Relaxed structures from a DFT study of these cases:
- C on O's site with added F near the interface of amorphous SiO2 on amorphous InGaZnO4
- C on O's site near the interface of amorphous SiO2 on amorphous InGaZnO4

They can include metastable forms and reference structures, such as a clean host or a free molecule. Learned potentials proposed many of the starting structures, and made any amorphous part.

A periodic cell (CFGa20In20O149Si35Zn20, charge -2, net moment 1 μB), relaxed in r2SCAN:
246
Lattice="11 0 0 0 11 0 0 0 26.3236" pbc="T T T"
O 6.869 4.557 0.004
O 7.627 9.978 0.144
Si 9.316 10.05 0.119
O 9.785 0.528 0.395
O 6.736 1.891 0.366
O 1.52 7.497 0.493
Zn 8.851 2.12 0.599
O 4.632 3.734 0.555
Zn 0.462 5.774 0.589
Ga 6.288 0.162 0.722
O 2.142 2.519 0.701
O 2.155 10.482 0.776
In 5.378 5.808 0.954
O 9.566 6.001 1.009
O 6.649 7.464 1.147
O 9.965 9.013 1.208
Ga 0.88 8.666 1.949
Zn 2.976 3.874 1.981
In 8.625 7.513 1.967
In 1.92 0.999 2.19
O 9.024 3.207 2.166
O 1.054 4.723 2.191
O 6.065 10.755 2.472
O 4.255 5.382 2.677
Zn 4.622 9.332 2.692
Ga 10.667 3.597 2.847
O 2.657 8.419 2.838
O 5.995 2.828 3.119
O 10.922 7.432 3.114
O 0.746 10.245 3.093
O 0.441 2.003 3.298
O 3.528 10.885 3.314
O 3.14 2.506 3.424
Zn 7.855 2.452 3.489
O 8.142 8.49 3.739
Ga 5.536 4.487 3.763
Zn 3.63 6.968 3.758
O 7.002 5.608 3.913
Zn 0.784 5.862 3.926
Zn 7.397 10.238 3.861
In 5.051 1.178 3.98
O 8.568 0.764 4.203
O 5.119 8.181 4.225
Ga 2.239 9.827 4.156
O 10.339 4.487 4.497
In 10.649 0.563 4.603
In 9.939 8.12 4.846
Zn 6.797 7.359 4.898
O 2.391 6.119 4.975
Ga 2.58 2.193 5.169
O 6.162 10.854 5.281
O 1.783 0.535 5.361
O 4.75 4.548 5.43
In 8.348 4.884 5.4
O 7.286 3.042 5.533
O 2.704 8.966 5.698
O 10.781 9.762 5.701
O 4.298 1.885 5.901
O 8.598 6.909 5.935
Zn 4.992 9.28 5.946
O 0.186 6.963 6.179
In 7.899 1.115 6.347
O 10.098 1.721 6.334
O 1.849 3.524 6.271
Zn 10.846 3.531 6.26
Ga 3.155 4.942 6.303
Ga 1.913 7.495 6.529
Ga 5.636 3.423 6.678
O 6.121 7.861 6.901
O 8.28 10.163 7.2
In 2.035 10.445 7.227
O 9.456 4.617 7.261
O 3.1 6.375 7.464
Ga 9.978 6.454 7.51
Zn 10.123 9.966 7.493
O 6.162 1.742 7.617
O 6.619 4.824 7.563
O 4.263 10.118 7.587
Ga 4.509 0.94 7.657
O 3.997 3.858 7.886
Ga 7.467 8.658 7.871
O 2.748 1.243 8.137
O 1.566 8.584 8.17
Zn 5.48 6.531 8.252
Zn 10.368 1.644 8.4
O 8.475 2.119 8.482
Ga 2.384 2.987 8.461
O 0.369 10.978 8.456
Ga 7.962 3.956 8.568
O 8.761 7.46 8.578
O 0.56 3.188 8.811
O 0.36 6.085 8.812
In 2.279 6.945 9.423
Ga 6.779 1.464 9.462
O 4.307 7.66 9.526
O 6.884 9.271 9.536
O 5.011 0.731 9.706
Ga 10.79 4.601 9.732
Zn 4.8 4.071 9.806
In 4.766 9.625 9.755
O 6.587 3.314 9.885
O 8.941 4.883 9.905
Zn 0.994 9.709 10.015
O 6.379 6.275 10.201
Ga 8.2 6.592 10.214
O 3.109 3.024 10.252
O 3.575 5.533 10.601
O 2.879 10.178 10.808
O 10.397 10.488 10.827
O 7.676 0.789 10.936
In 8.446 9.783 10.851
In 3.286 1.175 11.124
O 1.423 8.033 11.088
Ga 4.884 6.746 11.278
O 9.794 2.58 11.394
O 0.527 5 11.396
O 9.16 7.621 11.39
Zn 2.364 4.278 11.537
In 7.687 2.804 11.777
Ga 10.65 1.01 11.85
O 1.351 1.69 12.032
O 4.815 8.506 12.059
O 5.607 2.319 12.261
In 0.167 6.959 12.357
F 7.601 5.917 12.499
Zn 10.395 3.935 12.65
In 2.741 8.957 12.723
O 7.552 9.502 12.722
C 7.558 4.586 12.954
O 4.609 5.812 13.124
O 3.575 1.029 13.236
O 9.953 0.084 13.383
O 2.176 6.91 13.415
Zn 8.471 7.897 13.361
Zn 7.92 0.261 13.545
O 2.506 4.226 13.475
Ga 5.793 9.214 13.545
Si 5.111 1.507 13.57
O 10.111 5.612 13.682
O 10.325 8.39 13.697
O 5.958 0.119 13.764
O 1.35 10.081 13.776
Si 3.152 5.694 13.89
In 1.911 2.162 14.033
O 8.216 2.079 14.08
Si 10.803 9.881 14.126
O 10.835 2.76 14.154
In 5.921 4.281 14.282
O 6.778 7.857 14.47
O 4.111 9.204 14.549
O 5.081 2.51 14.825
Si 9.46 2.559 15.006
Si 9.727 5.487 15.259
O 3.422 5.694 15.499
O 9.087 4.037 15.6
O 8.659 6.645 15.659
O 10.328 10.031 15.691
O 6.22 5.54 15.835
Si 7.034 6.889 15.767
O 2.078 2.154 16.026
O 0.083 5.672 16.12
Si 4.048 9.752 16.085
O 9.762 1.559 16.246
O 5.378 10.632 16.337
O 2.748 10.635 16.446
O 7.905 10.787 16.588
Si 9.511 0.018 16.665
Si 3.634 5.202 17.027
Si 2.481 1.093 17.135
O 4.443 3.82 17.078
O 6.638 7.692 17.121
O 4.132 8.555 17.166
Si 6.51 0.229 17.29
O 6.335 1.84 17.405
Si 0.614 5.536 17.625
O 2.14 5.009 17.662
Si 4.989 2.587 17.941
Si 5.223 7.627 17.916
O 3.805 1.491 18.006
O 4.467 6.207 17.998
O 9.995 10.752 18.182
O 1.316 0.972 18.252
O 0.572 7.029 18.275
O 10.629 4.565 18.483
O 6.401 10.63 18.798
Si 10.955 0.725 19.047
O 10.096 2.079 19.278
O 5.381 3.135 19.423
O 5.66 8.159 19.396
O 2.59 8.16 19.633
Si 10.361 3.592 19.745
Si 1.15 7.417 19.719
Si 5.828 9.682 19.962
O 3.129 4.033 20.415
O 4.31 10.031 20.439
O 0.301 0.058 20.472
O 0.147 8.42 20.5
O 1.345 6.056 20.56
O 0.667 3.537 20.685
Si 4.708 3.877 20.672
O 9.12 4.119 20.665
O 5.261 5.388 20.88
Si 3.312 8.855 20.917
Si 1.786 4.602 21.082
Si 0.586 9.742 21.347
O 6.733 9.821 21.283
O 4.026 7.671 21.778
O 2.144 9.577 21.767
O 4.951 3.018 22.018
Si 5.013 6.429 22.093
Si 8.818 3.974 22.251
O 6.476 6.99 22.424
O 7.53 3.037 22.492
O 1.942 4.744 22.673
O 10.784 9.853 22.719
O 8.889 8.052 22.838
Si 6.736 10.378 22.823
O 6.061 0.848 22.9
Si 6.103 2.449 22.997
O 10.145 3.425 22.986
O 8.533 5.424 22.959
Si 7.853 6.884 23.223
O 8.311 10.612 23.175
O 4.386 5.575 23.346
Si 9.417 9.473 23.445
O 6.056 9.353 23.839
Si 2.923 5.087 23.899
O 5.785 2.933 24.505
Si 10.564 3.44 24.562
O 2.352 6.385 24.693
O 0.746 2.36 24.776
O 2.962 3.723 24.778
O 7.587 6.907 24.826
O 9.716 9.37 25.016
O 3.007 0.953 25.071
O 10.903 4.931 25.148
O 2.832 9.107 25.052
O 9.139 3.156 25.319
Si 2.248 2.383 25.413
In 8.7 5.254 25.669
Si 2.735 7.604 25.703
In 6.176 8.454 25.658
Si 3.177 10.507 25.858
Si 5.947 3.218 26.095
O 4.282 7.293 26.192
O 4.78 10.331 26.306

A periodic cell (CFGa20In20O149Si35Zn20, charge +3), relaxed in r2SCAN:
246
Lattice="11 0 0 0 11 0 0 0 26.3236" pbc="T T T"
O 6.877 4.54 0.024
O 4.721 10.256 0.138
O 7.647 9.934 0.222
Si 9.344 10.092 0.151
O 6.734 1.875 0.401
Zn 8.857 2.148 0.542
O 1.559 7.448 0.479
O 9.778 0.545 0.583
O 4.649 3.711 0.605
Zn 0.414 5.798 0.613
Ga 6.296 0.137 0.723
O 2.146 2.46 0.748
O 2.055 10.352 0.806
In 5.365 5.784 0.886
O 9.493 6.038 0.994
O 6.488 7.539 1.186
O 10.021 9.017 1.2
In 8.506 7.624 1.739
Ga 0.986 8.715 1.815
Zn 3.023 3.834 1.949
In 1.898 0.95 2.181
O 9.122 3.204 2.163
O 1.109 4.697 2.19
O 6.081 10.8 2.505
Zn 4.669 9.352 2.593
O 4.317 5.38 2.679
Ga 10.769 3.552 2.842
O 2.83 8.427 2.789
O 0.173 7.414 3.014
O 6.072 2.798 3.201
O 0.777 10.182 3.159
Zn 7.907 2.333 3.312
O 3.522 10.928 3.301
O 0.538 1.983 3.408
O 3.207 2.56 3.492
O 8.204 8.522 3.607
Zn 3.771 6.981 3.731
Ga 5.545 4.458 3.759
Zn 7.425 10.252 3.834
O 6.998 5.595 3.874
Zn 0.952 5.857 3.876
In 5.037 1.189 4.006
Ga 2.325 9.762 4.106
O 8.599 0.775 4.216
O 5.221 8.242 4.241
O 10.449 4.452 4.493
In 10.674 0.521 4.65
In 10.07 8.145 4.571
Zn 6.911 7.389 4.778
O 2.555 6.098 4.987
Ga 2.542 2.156 5.162
In 8.443 4.817 5.154
O 6.228 10.91 5.302
O 1.752 0.515 5.45
O 4.815 4.525 5.464
O 7.301 3.112 5.68
O 8.75 6.863 5.676
O 2.79 8.992 5.686
O 10.619 9.717 5.717
O 4.237 1.815 5.95
Zn 5.087 9.338 5.929
O 0.364 6.973 5.963
In 7.886 1.147 6.335
O 10.078 1.721 6.344
Zn 10.826 3.508 6.282
Ga 3.201 4.875 6.299
O 1.842 3.489 6.358
Ga 2.06 7.479 6.471
Ga 5.703 3.476 6.735
O 6.269 7.94 6.893
O 9.392 4.674 7.138
Ga 10.05 6.449 7.097
In 2.062 10.417 7.25
O 8.258 10.373 7.438
O 3.24 6.35 7.486
Zn 10.072 9.687 7.537
O 4.33 10.12 7.623
Ga 4.504 0.959 7.676
O 6.132 1.82 7.688
O 6.486 4.916 7.781
O 3.963 3.811 7.886
Zn 5.309 6.591 7.96
Ga 7.481 8.798 7.959
O 1.732 8.51 8.12
O 2.747 1.182 8.329
Zn 10.31 1.484 8.315
O 9.147 7.809 8.254
Ga 2.317 2.97 8.416
O 0.33 10.818 8.441
O 8.479 2.226 8.54
Ga 8 4.069 8.551
O 0.253 6.214 8.771
O 0.495 3.059 8.854
In 2.346 6.949 9.429
Ga 6.793 1.607 9.491
Ga 9.699 6.635 9.639
O 4.587 7.582 9.578
Zn 4.814 4.051 9.731
O 6.923 9.239 9.663
O 5.038 0.737 9.782
In 4.801 9.624 9.769
O 9.064 4.897 9.851
O 6.636 3.439 10.028
Zn 0.879 9.699 10.033
O 3.069 3.087 10.234
Ga 10.619 3.912 10.234
O 3.744 5.578 10.622
O 2.81 10.085 10.757
O 10.227 10.495 10.806
In 3.108 1.137 10.867
O 7.61 0.95 11.011
O 1.274 7.979 10.997
O 6.935 6.67 11.119
In 8.244 9.991 11.062
O 9.085 7.295 11.239
O 9.771 2.705 11.394
O 0.621 4.981 11.389
Ga 4.949 6.822 11.44
Zn 2.553 4.36 11.56
Ga 10.498 1.038 11.818
O 1.249 1.548 11.947
In 7.692 2.875 11.935
C 7.893 6.998 11.859
O 4.812 8.601 12.098
O 5.632 2.639 12.483
In 0.29 6.969 12.506
In 2.776 9.138 12.758
O 3.579 0.96 12.959
F 7.408 4.66 12.97
O 7.58 9.536 12.969
Zn 0.373 4.107 13.187
O 4.59 5.853 13.176
O 9.839 0.139 13.362
Si 5.008 1.535 13.538
O 2.354 4.484 13.477
O 2.239 7.137 13.452
O 10.252 8.455 13.557
O 5.911 0.195 13.692
O 10.254 5.63 13.716
Zn 8.309 7.799 13.656
Ga 5.736 9.282 13.655
O 1.242 10.226 13.795
Zn 7.843 0.28 13.961
In 1.75 1.379 14.035
O 8.202 2.19 14.001
Si 3.127 5.856 13.97
O 10.877 2.584 14.121
Si 10.66 9.919 14.1
In 5.692 4.179 14.189
O 4.002 9.328 14.553
O 6.502 7.904 14.664
O 4.829 2.436 14.845
Si 9.471 2.595 14.959
Si 9.727 5.559 15.262
O 8.577 6.711 15.449
O 9.153 4.08 15.518
O 3.413 5.796 15.551
O 6.327 5.343 15.651
O 10.2 10.03 15.652
Si 6.925 6.793 15.778
O 2.054 1.954 15.903
O 9.687 1.571 16.181
O 10.998 5.827 16.19
Si 4.007 9.724 16.158
O 5.314 10.652 16.307
O 7.813 10.855 16.441
O 2.68 10.522 16.592
Si 9.426 0.049 16.659
O 4.363 3.823 17.033
Si 3.538 5.194 17.079
O 4.232 8.463 17.114
Si 2.413 1.042 17.173
O 6.649 7.367 17.247
Si 6.438 0.252 17.28
O 6.251 1.853 17.384
O 2.031 4.964 17.625
Si 0.537 5.58 17.695
Si 4.912 2.612 17.943
O 3.725 1.512 18.008
Si 5.216 7.528 18.002
O 4.371 6.158 18.076
O 1.187 1.033 18.212
O 9.878 10.802 18.167
O 0.58 7.052 18.355
O 10.522 4.602 18.489
O 6.411 10.587 18.75
Si 10.852 0.769 19.06
O 9.984 2.118 19.285
O 5.338 3.189 19.395
O 5.661 8.148 19.427
O 2.6 8.154 19.692
Si 10.287 3.626 19.765
Si 1.155 7.423 19.81
Si 5.829 9.684 19.966
O 0.237 0.073 20.448
O 3.103 4.044 20.396
O 4.313 10.052 20.417
O 0.632 3.531 20.639
O 1.329 6.054 20.642
O 0.15 8.436 20.565
Si 4.684 3.927 20.663
O 9.093 4.194 20.723
O 5.214 5.449 20.873
Si 3.311 8.901 20.956
Si 1.757 4.57 21.09
O 6.732 9.836 21.286
Si 0.574 9.79 21.361
O 4.033 7.739 21.849
O 2.14 9.665 21.768
O 4.959 3.081 22.012
Si 4.984 6.457 22.118
Si 8.818 4.014 22.307
O 6.458 6.984 22.493
O 7.533 3.083 22.556
O 1.925 4.609 22.691
O 10.767 9.92 22.729
Si 6.712 10.423 22.816
O 6.036 0.888 22.862
O 8.874 8.09 22.918
Si 6.091 2.483 22.989
O 10.169 3.461 23.002
O 8.539 5.443 23.108
O 8.275 10.649 23.209
O 4.352 5.562 23.348
Si 7.838 6.922 23.283
Si 9.409 9.536 23.459
Si 2.906 5.021 23.887
O 5.995 9.442 23.864
O 5.757 2.914 24.525
Si 10.574 3.425 24.572
O 2.296 6.323 24.659
O 0.729 2.324 24.832
O 2.96 3.685 24.834
O 7.555 6.959 24.9
O 9.747 9.49 25.034
O 2.835 9.059 25.051
O 2.983 0.889 25.165
O 10.894 4.897 25.222
O 9.117 3.142 25.286
Si 2.237 2.343 25.441
In 8.699 5.244 25.604
Si 2.727 7.53 25.639
In 6.1 8.453 25.607
Si 3.132 10.428 25.898
Si 5.949 3.198 26.097
O 4.28 7.215 26.102

A periodic cell (CFGa20In20O149Si35Zn20, charge +3), relaxed in r2SCAN:
246
Lattice="11 0 0 0 11 0 0 0 26.3236" pbc="T T T"
O 4.742 10.237 0.118
Si 9.334 10.057 0.16
O 7.64 9.912 0.256
O 6.754 1.854 0.377
O 9.791 0.516 0.538
Zn 8.877 2.121 0.529
O 1.569 7.44 0.478
O 4.671 3.675 0.583
Zn 0.426 5.789 0.628
Ga 6.296 0.128 0.729
O 2.174 2.453 0.764
O 2.074 10.348 0.807
In 5.377 5.747 0.863
O 9.502 6.021 0.996
O 6.5 7.495 1.18
O 10.023 8.999 1.216
In 8.508 7.596 1.755
Ga 0.99 8.701 1.827
Zn 3.034 3.825 1.973
O 9.128 3.203 2.135
In 1.899 0.939 2.191
O 1.113 4.686 2.199
O 6.074 10.804 2.51
Zn 4.674 9.353 2.619
O 4.33 5.36 2.667
Ga 10.768 3.542 2.841
O 2.836 8.423 2.788
O 0.175 7.399 3.021
O 6.075 2.8 3.204
O 0.784 10.176 3.161
Zn 7.91 2.342 3.283
O 3.524 10.93 3.315
O 0.52 1.964 3.389
O 3.204 2.562 3.523
O 8.199 8.519 3.606
Zn 3.779 6.97 3.715
Ga 5.567 4.466 3.767
Zn 7.437 10.255 3.824
O 7.02 5.601 3.86
Zn 0.941 5.839 3.894
In 5.037 1.198 4.019
Ga 2.326 9.757 4.106
O 8.599 0.791 4.201
O 5.221 8.234 4.247
O 10.453 4.428 4.502
In 10.062 8.123 4.578
In 10.674 0.537 4.674
Zn 6.913 7.391 4.79
O 2.557 6.102 4.974
Ga 2.562 2.161 5.204
In 8.46 4.829 5.16
O 6.235 10.909 5.295
O 1.746 0.533 5.475
O 4.841 4.556 5.474
O 7.305 3.145 5.688
O 8.736 6.862 5.691
O 2.801 9.003 5.684
O 10.571 9.723 5.692
Zn 5.079 9.346 5.935
O 4.264 1.83 5.976
O 0.348 6.944 5.966
In 7.868 1.156 6.303
Zn 10.812 3.509 6.326
Ga 3.219 4.902 6.298
O 10.039 1.731 6.38
O 1.844 3.512 6.373
Ga 2.044 7.49 6.447
Ga 5.719 3.504 6.759
O 6.271 7.972 6.906
O 9.384 4.693 7.166
Ga 10.043 6.467 7.153
In 2.102 10.433 7.277
O 3.242 6.384 7.471
Zn 10.072 9.705 7.521
O 8.253 10.447 7.491
O 4.339 10.148 7.627
Ga 4.553 0.987 7.719
O 6.196 1.858 7.696
O 3.97 3.845 7.881
O 6.453 4.932 7.867
Zn 5.284 6.643 7.973
Ga 7.478 8.849 7.97
O 1.681 8.514 8.067
O 9.151 7.876 8.217
O 2.762 1.24 8.327
Zn 10.29 1.496 8.376
Ga 2.302 3.028 8.397
O 0.337 10.841 8.398
Ga 8.007 4.163 8.599
O 8.519 2.346 8.698
O 0.211 6.255 8.809
O 0.474 3.122 8.86
In 2.275 6.987 9.4
Ga 6.848 1.629 9.53
O 4.582 7.606 9.596
O 5.086 0.773 9.734
Zn 4.793 4.114 9.728
Ga 9.713 6.864 9.74
O 6.967 9.216 9.702
In 4.852 9.652 9.804
O 9.003 5.113 9.872
Zn 0.87 9.78 10.046
O 3.061 3.144 10.224
O 6.577 3.432 10.157
Ga 10.556 4.074 10.165
O 3.574 5.619 10.577
O 2.8 10.153 10.574
In 3.067 1.173 10.735
O 10.333 10.775 10.786
In 8.441 9.907 11.039
O 7.607 0.908 11.083
O 1.451 8.101 11.053
O 9.503 7.865 11.196
O 0.566 5.1 11.344
O 9.8 2.869 11.46
Zn 2.425 4.374 11.549
O 6.55 6.255 11.535
Ga 4.67 6.882 11.451
Ga 10.586 1.216 11.92
In 7.662 2.841 11.994
O 1.363 1.73 12.064
O 4.744 8.671 12.075
C 7.436 6.32 12.346
In 0.214 7.148 12.43
O 3.761 0.62 12.643
F 7.988 4.964 12.568
In 2.748 9.306 12.688
O 5.681 2.728 12.855
O 7.535 9.518 12.898
Zn 0.173 4.141 13.056
O 4.367 5.921 13.151
O 9.837 0.184 13.357
Si 4.914 1.397 13.476
O 2.209 4.546 13.487
Zn 8.37 7.829 13.461
O 2.09 7.281 13.565
Ga 5.72 9.302 13.638
O 10.286 5.751 13.704
O 10.26 8.551 13.689
Zn 7.889 0.297 13.842
O 1.268 10.376 13.789
O 5.954 0.237 13.901
Si 2.927 5.96 13.944
O 8.229 2.242 13.991
In 1.88 1.566 14.13
O 10.879 2.627 14.129
Si 10.707 10.027 14.149
In 4.997 4.069 14.502
O 3.982 9.401 14.532
O 4.018 2.207 14.597
O 6.436 7.89 14.593
Si 9.478 2.655 14.975
O 6.494 5.21 15.062
Si 9.736 5.638 15.228
O 8.544 6.744 15.391
O 9.18 4.154 15.49
O 3.408 5.706 15.506
Si 6.882 6.675 15.558
O 10.304 10.189 15.706
O 1.694 1.822 16.1
O 9.607 1.676 16.243
O 10.975 5.891 16.205
Si 3.985 9.672 16.152
O 5.323 10.521 16.417
O 7.837 10.852 16.458
Si 9.435 0.133 16.69
O 2.699 10.479 16.675
O 4.413 3.828 16.848
O 4.165 8.308 16.977
Si 3.451 5.154 17.066
O 6.481 6.979 17.081
O 6.186 1.837 17.247
Si 6.463 0.228 17.274
Si 2.32 0.956 17.285
O 1.963 4.83 17.565
Si 0.498 5.548 17.687
Si 4.892 2.606 17.872
Si 5.155 7.421 17.899
O 3.665 1.582 17.969
O 4.232 6.092 18.111
O 9.854 10.832 18.2
O 0.652 6.997 18.368
O 1.261 0.846 18.489
O 10.475 4.596 18.491
O 6.483 10.68 18.792
Si 10.815 0.717 19.175
O 5.719 8.165 19.22
O 9.998 2.108 19.317
O 5.327 3.262 19.275
O 2.649 8.149 19.66
Si 10.28 3.621 19.776
Si 1.225 7.391 19.812
Si 5.88 9.654 19.897
O 4.366 10.029 20.343
O 3.117 3.95 20.416
O 0.037 0.017 20.599
O 0.638 3.545 20.625
Si 4.709 3.912 20.622
O 0.21 8.387 20.572
O 9.097 4.186 20.746
O 1.447 6.037 20.652
O 5.185 5.449 20.829
Si 3.349 8.913 20.916
Si 1.789 4.534 21.102
O 6.753 9.717 21.245
Si 0.584 9.734 21.406
O 2.182 9.708 21.701
O 4.077 7.756 21.815
O 5.073 3.035 21.923
Si 4.985 6.442 22.094
Si 8.852 3.974 22.332
O 6.473 6.919 22.469
O 7.606 2.998 22.582
O 1.927 4.565 22.703
O 6.096 0.818 22.795
O 10.876 9.736 22.836
Si 6.779 10.35 22.761
O 8.892 8.012 22.9
Si 6.146 2.412 22.956
O 10.223 3.451 23.006
O 8.534 5.387 23.142
O 8.358 10.581 23.099
O 4.344 5.541 23.311
Si 7.836 6.872 23.288
Si 9.44 9.445 23.461
O 6.089 9.392 23.846
Si 2.907 5.011 23.889
O 5.756 2.837 24.483
Si 10.61 3.413 24.583
O 2.307 6.324 24.643
O 0.761 2.311 24.847
O 2.98 3.686 24.846
O 7.55 6.93 24.898
O 2.848 9.052 25.05
O 9.679 9.408 25.049
O 3.012 0.885 25.171
O 10.924 4.885 25.233
O 9.148 3.125 25.281
Si 2.267 2.338 25.457
In 8.718 5.223 25.607
Si 2.737 7.523 25.638
In 6.119 8.437 25.615
Si 3.148 10.42 25.9
Si 5.958 3.163 26.054
O 4.29 7.195 26.092
O 6.878 4.512 26.278

A periodic cell (CFGa20In20O149Si35Zn20, net moment 1 μB), relaxed in r2SCAN:
246
Lattice="11 0 0 0 11 0 0 0 26.3236" pbc="T T T"
O 4.75 10.289 0.033
Si 9.32 10.034 0.134
O 7.626 9.948 0.172
O 9.8 0.504 0.432
O 6.75 1.865 0.357
Zn 8.867 2.099 0.529
O 1.532 7.459 0.471
O 4.638 3.669 0.57
Zn 0.431 5.769 0.621
Ga 6.286 0.139 0.722
O 2.132 2.459 0.728
O 2.108 10.397 0.79
In 5.356 5.774 0.909
O 9.523 5.992 1.003
O 6.529 7.502 1.166
O 9.976 8.993 1.217
In 8.53 7.536 1.847
Ga 0.949 8.662 1.887
Zn 3.001 3.821 1.965
O 9.098 3.18 2.118
In 1.92 0.941 2.2
O 1.091 4.671 2.18
O 6.072 10.768 2.486
Zn 4.659 9.312 2.647
O 4.268 5.337 2.664
Ga 10.742 3.519 2.827
O 2.754 8.401 2.807
O 0.083 7.369 3.04
O 0.767 10.172 3.14
O 6.044 2.78 3.151
Zn 7.889 2.334 3.316
O 3.535 10.878 3.321
O 0.482 1.933 3.359
O 3.169 2.498 3.471
Ga 5.543 4.444 3.741
Zn 3.72 6.947 3.719
O 8.174 8.489 3.672
O 6.997 5.584 3.824
Zn 7.417 10.228 3.835
Zn 0.888 5.81 3.903
In 5.045 1.168 4.008
Ga 2.292 9.765 4.139
O 8.585 0.757 4.193
O 5.177 8.188 4.23
O 10.439 4.4 4.489
In 10.655 0.502 4.666
In 10.023 8.085 4.659
Zn 6.865 7.342 4.817
O 2.504 6.083 4.973
In 8.425 4.77 5.143
Ga 2.563 2.133 5.183
O 6.206 10.864 5.294
O 1.76 0.49 5.437
O 4.806 4.514 5.439
O 7.263 3.075 5.64
O 8.694 6.79 5.724
O 2.786 8.962 5.7
O 10.668 9.682 5.712
Zn 5.039 9.309 5.923
O 4.264 1.807 5.956
O 0.308 6.878 6.024
In 7.856 1.119 6.319
O 1.843 3.474 6.334
Zn 10.814 3.465 6.306
Ga 3.196 4.88 6.283
O 10.035 1.689 6.37
Ga 2.008 7.454 6.468
Ga 5.685 3.456 6.735
O 6.236 7.928 6.866
O 9.354 4.596 7.175
Ga 9.976 6.375 7.17
In 2.099 10.398 7.274
O 8.281 10.373 7.417
O 3.218 6.351 7.468
Zn 10.108 9.671 7.54
O 4.331 10.118 7.643
Ga 4.558 0.955 7.71
O 6.186 1.811 7.708
O 6.461 4.907 7.778
O 3.971 3.822 7.858
Ga 7.456 8.815 7.908
Zn 5.273 6.591 7.964
O 1.623 8.463 8.099
O 9.133 7.841 8.203
O 2.789 1.208 8.328
Zn 10.295 1.48 8.373
Ga 2.316 2.993 8.385
O 0.367 10.84 8.396
Ga 7.947 4.083 8.594
O 8.501 2.252 8.701
O 0.481 3.116 8.8
O 0.108 6.094 8.894
In 2.263 6.94 9.434
Ga 6.859 1.575 9.602
O 4.558 7.568 9.587
O 6.95 9.206 9.644
Zn 4.764 4.123 9.719
Ga 9.584 6.867 9.745
O 5.126 0.737 9.819
In 4.832 9.618 9.805
O 8.904 5.101 9.881
O 6.557 3.398 10.041
Ga 10.65 4.296 9.962
Zn 0.909 9.788 10.06
O 3.056 3.134 10.206
O 3.543 5.587 10.635
O 2.844 10.175 10.703
O 10.306 10.76 10.714
In 3.096 1.193 10.806
In 8.465 9.807 10.948
O 1.444 8.111 11.086
O 7.727 1.006 11.222
O 6.366 5.902 11.235
O 9.484 7.849 11.216
O 9.818 3.015 11.411
O 0.59 5.133 11.357
Ga 4.663 6.851 11.439
Zn 2.406 4.309 11.587
Ga 10.498 1.275 11.734
In 7.69 3.183 11.924
O 1.255 1.81 11.961
C 7.205 5.423 11.983
O 4.779 8.622 12.098
In 0.168 7.114 12.414
In 2.697 9.184 12.723
O 5.679 2.84 12.761
F 7.756 6.342 12.812
O 7.564 9.521 12.832
O 3.603 1.059 12.873
Zn 10.969 4.057 12.872
O 4.392 5.929 13.233
O 9.873 0.296 13.291
Zn 7.843 0.525 13.267
O 2.279 4.429 13.535
Si 4.991 1.561 13.563
O 2.04 7.175 13.598
Ga 5.758 9.334 13.583
O 5.948 0.261 13.679
O 10.201 5.711 13.69
O 10.38 8.648 13.695
O 1.318 10.483 13.818
O 8.213 2.385 13.925
In 1.824 1.689 14.015
Si 2.917 5.878 13.982
Zn 8.515 8.306 13.98
Si 10.752 10.172 14.102
O 10.862 2.738 14.218
In 5.138 4.18 14.449
O 4.03 9.407 14.523
O 6.615 8.071 14.726
O 4.544 2.287 14.935
Si 9.422 2.713 14.975
O 6.548 5.345 15.166
Si 9.751 5.63 15.239
O 8.643 6.823 15.525
O 9.116 4.195 15.569
O 3.382 5.735 15.566
O 10.257 10.258 15.647
Si 6.965 6.783 15.658
O 1.899 1.978 15.994
Si 4.032 9.77 16.118
O 9.517 1.713 16.237
O 0.045 5.846 16.165
O 5.336 10.681 16.345
O 2.728 10.559 16.635
O 7.839 10.799 16.615
Si 9.412 0.167 16.678
O 4.481 3.933 16.991
O 4.246 8.456 17.019
Si 3.476 5.204 17.113
Si 2.413 1.071 17.194
O 6.528 7.081 17.175
Si 6.458 0.286 17.305
O 6.288 1.903 17.347
O 1.994 4.866 17.649
Si 0.524 5.566 17.672
Si 4.96 2.66 17.905
Si 5.167 7.509 17.941
O 3.743 1.617 17.967
O 4.211 6.213 18.134
O 9.957 10.858 18.155
O 0.633 7.039 18.328
O 1.301 1.016 18.363
O 10.479 4.638 18.485
O 6.354 10.714 18.815
Si 10.9 0.78 19.097
O 10.028 2.133 19.29
O 5.687 8.197 19.311
O 5.362 3.24 19.36
O 2.617 8.201 19.664
Si 10.281 3.647 19.756
Si 1.192 7.436 19.778
Si 5.831 9.699 19.952
O 3.108 4.003 20.4
O 4.326 10.049 20.447
O 0.185 0.073 20.51
O 0.168 8.432 20.531
O 0.629 3.588 20.624
O 1.407 6.081 20.616
Si 4.693 3.914 20.657
O 9.071 4.177 20.706
O 5.196 5.442 20.864
Si 3.314 8.904 20.959
Si 1.779 4.588 21.085
O 6.754 9.784 21.261
Si 0.566 9.77 21.375
O 4.029 7.722 21.822
O 2.139 9.66 21.765
O 4.987 3.036 21.973
Si 4.98 6.443 22.119
Si 8.812 3.982 22.295
O 7.545 3.023 22.528
O 6.459 6.957 22.459
O 1.925 4.641 22.68
O 6.055 0.837 22.828
O 10.786 9.834 22.758
Si 6.736 10.369 22.798
O 8.871 8.04 22.855
Si 6.103 2.433 22.976
O 10.171 3.44 22.975
O 8.517 5.41 23.055
O 8.303 10.601 23.174
O 4.347 5.55 23.337
Si 7.833 6.885 23.265
Si 9.405 9.461 23.46
O 6.031 9.37 23.823
Si 2.891 5.045 23.898
O 5.748 2.875 24.491
Si 10.574 3.424 24.556
O 2.296 6.364 24.636
O 0.738 2.328 24.789
O 2.945 3.704 24.819
O 7.567 6.93 24.869
O 2.822 9.078 25.036
O 9.701 9.357 25.03
O 2.986 0.911 25.106
O 10.903 4.899 25.18
O 9.125 3.131 25.269
Si 2.235 2.348 25.433
In 8.697 5.228 25.642
In 6.12 8.451 25.632
Si 2.717 7.559 25.652
Si 3.148 10.458 25.872
Si 5.941 3.179 26.073
O 4.264 7.226 26.11
O 6.85 4.533 26.283
